Au1 Cl2 Li1 (space group P42/mbc) by r²SCANh → net magnetic moment μ 0.00 μB/atom